Formula, Space group, Functional, Result
AsAuBa2, "Fm-3m, cubic", HSE06, density 7.105 g/cm³; mean distance to the closest neighbouring atom 3.462 angstrom; unit-cell parameter a 7.995 angstrom; average distance from the As site to its 8 nearest neighbors 3.462 angstrom
Mg2ZnO3, P4/nmm, PBEsol, calculated Eg (direct) 3.173 eV